Computed values

r2SCAN-D4//ωB97X-D3(BJ) predicts that the gas-phase dissociation PEt2 → PEt + C2H5 (remark: not checked against measurements) has an energy required to break the bond at T = 0 K of 2.59 eV.
CCSD(T)//ωB97X-D3(BJ) gives the gas-phase dissociation AuMe → Au + CH3 (remark: not checked against measurements) an energy required to break the bond at T = 0 K of 2.67 eV.
B2GP-PLYP-D3(BJ)//ωB97X-D3(BJ) gives the gas-phase dissociation SiHBrI2 → SiHBrI + I (remark: not checked against measurements) an energy required to break the bond at T = 0 K of 2.99 eV.
B2GP-PLYP-D3(BJ)//ωB97X-D3(BJ) predicts that GaBrI → GaI + Br (gas phase) (remark: not checked against measurements) has an energy required to break the bond at T = 0 K of 1.67 eV.
ωB97M-V//ωB97X-D3(BJ) predicts that the gas-phase dissociation InMe2(NMe2) → InMe(NMe2) + CH3 (remark: not checked against measurements) has an energy required to break the bond at T = 0 K of 2.78 eV.
ωB97M-V//ωB97X-D3(BJ) gives the gas-phase dissociation RhH(CO)4 → RhH(CO)3 + CO (remark: not checked against measurements) an energy required to break the bond at T = 0 K of 0.67 eV.
ωB97M-V//ωB97X-D3(BJ) predicts that CoOCl₂ → CoOCl + Cl (gas phase) (remark: not checked against measurements; the double hybrid and the other functionals disagree) has an energy required to break the bond at T = 0 K of 1.59 eV.
PBE0-D3(BJ)//ωB97X-D3(BJ) predicts that the gas-phase dissociation GaF2 → GaF + F (remark: not checked against measurements) has an energy required to break the bond at T = 0 K of 2.88 eV.